Simulation summary

formula & method & remark & radius of the largest interstitial hole, to the nearest nucleus [Å] \\
\hline
the Σ3 (55-7)/(-1-13)[1-10] asymmetric tilt grain boundary in fcc Al & DFT (r2SCAN) & a lower structure may exist & 2.16 \\
rutile SnO2 (101)[010] symmetric tilt grain boundary & DFT (r2SCAN) & - & 2.07 \\